First-principles data

Mg3Ag6Ga [P21/m] by DFT-r2SCAN => rigidity modulus 19 GPa, elastic modulus (E) 53 GPa